Computed values

rev-vdW-DF2 predicts that the tetragonal MoSi2(110) surface (Mo/Si-terminated) containing one Zr-on-Si point defect at a depth of 2.3 Å (Zr shifts off the site during geometry optimization) (remark: this method missed its lab check on pure metals; a host atom moved far off its site) has a substitution energy (Zr taken from solid Zr, Si returned to solid Si) of 1.35 eV and a segregation energy (from the like site 4.5 Å deep, negative if this site is favored) of -0.46 eV.
TASK gives V_O near the a-SiO2/1L-MoS2 interface (z = 4.1 Å into a-SiO2 (z = 0 at interface 1), bonding neighbors: 2 Si) (remark: one site in one model; includes a wider rearrangement of the stack; the same calculation in HSE06 missed its lab check) an effective correlation energy U (charge +1) of -2.30 eV.